Computed values

| crystal | symmetry | theory | remark | energy of mixing from Sn2Ge3C and Sn2Ge3Si in the Imm2 structure [meV/atom] |
|---|---|---|---|---|
| Sn$_{4}$Ge$_{6}$SiC | Cm | optB86b-vdW | doubtful: it includes the strain energy of another functional's geometry | 7.232 |